Calculated properties

Calculations on an ordered monolayer of the carboxylic acid C8H8O2 (R-COOH → RCOO* + ½ H2, R = benzyl) on pristine (110) facet of W (4.72 molecules per nm², 2 per cell) with rev-vdW-DF2 (remark: this kind of calculation missed its lab check; such tilts were far too large; a carboxylate has bent over, and binds through its carbon too) yield a mean polar angle of the tail axes w.r.t. the surface normal of 37 degrees.
With ωB97M-V//r2SCAN+rVV10, we obtain for SF6 adsorbed on Si0.5Ge0.5(100) with OH on the Si and H on the Ge of each dimer, on alternate sides of the row (coverage 0.82 per nm², reacted: split into SF4 (unbound) and 2 × F (on Si), 2 S-F bonds opened) (remark: not checked against measurements; one random arrangement of the alloy; other products may be lower) an E_ads for reactive adsorption from the gas phase (negative if exothermic) of -3.58 eV.
With RPBE//rev-vdW-DF2, we obtain for Ir(CH2CHCH2)(CO)3 adsorbed on Ir(100) (remark: the same calculation in rev-vdW-DF2 missed its lab check on binding energies) a ΔG of adsorption at 200 °C and a pressure of 10 Pa, harmonic adsorbate model of -1.44 eV, a ΔG of adsorption at 300 °C and a pressure of 10 Pa, harmonic adsorbate model of -1.12 eV and a ΔG of adsorption at 400 °C and a pressure of 10 Pa, harmonic adsorbate model of -0.80 eV.
Calculations on the cleavage of the Si–O bond of Si(OH)F2-OH by HF in the presence of H3O⁺ in water (3 further explicit waters, etchant at 1 mol/L, its parts already together, associative path) with LC-ωPBE-D3(BJ)/SMD//B3LYP-D4 (remark: this method missed its lab check) yield a G(product complex) − G(separated reactants) at 25 °C of 15.4 kJ mol⁻¹.
Calculations on Be at the Nb position in B-niobium pentoxide [C2/c, No. 15] with DD-RSH-CAM yield a (3+/2+) triple donor level above the valence band of 1.65 eV, a (3+/2+) triple donor level below the conduction band of 3.17 eV, a (2+/0) transition level above the valence band of 1.79 eV and a (2+/0) transition level below the conduction band of 3.02 eV.
Calculations on a Zr atom (in C9H17N2Zr; bonded to 2 N and 5 C, and to 2 O of the surface) of the adsorbed product of the step O-H* + ZrCp(NMe2)3 → O-Zr(C5H5)(NMe2)2* + HNMe2 on hydroxylated monoclinic HfO2(-111), with 2.3 terminal OH and 2.3 bridging OH per nm² (coverage 0.76 per nm²) with r2SCAN ΔSCF on r2SCAN+rVV10 geometries (remark: not checked against measurements; the product may have lower forms; less sure for a transition metal in a compound) yield a ΔBE Zr 3d5/2 vs. isolated ZrCp(NMe2)3 molecule (Zr bonded to 3 N and 5 C) of 0.64 eV, an initial-state part of the Zr 3d5/2 shift (relative to Zr bonded to 3 N and 5 C in gaseous ZrCp(NMe2)3) of 1.56 eV and a final-state (screening) part of the Zr 3d5/2 shift (relative to Zr bonded to 3 N and 5 C in gaseous ZrCp(NMe2)3) of -0.92 eV.
With r2SCAN+rVV10 on rev-vdW-DF2 geometries, we obtain for an ordered monolayer of the alcohol C4H10O (R-OH → RO* + ½ H2, R = butyl) on pristine (111) facet of Ni (4.81 molecules per nm², 1 per cell) (remark: not checked against measurements) a ΔE_rxn per molecule (vs uncoated surface + gas, negative if favourable) of -1.25 eV and a bare-substrate work function of 5.00 eV.
Calculations on Al(CH3CH(CH2)CH3)Br2 adsorbed on Al-terminated D0₂₃-ZrAl3(110) with rev-vdW-DF2 (remark: this method missed its lab check on binding energies) yield a ΔG of adsorption at 200 °C and a pressure of 10 Pa, harmonic adsorbate model of -0.79 eV, a ΔG of adsorption at 300 °C and a pressure of 10 Pa, harmonic adsorbate model of -0.50 eV and a ΔG of adsorption at 400 °C and a pressure of 10 Pa, harmonic adsorbate model of -0.22 eV.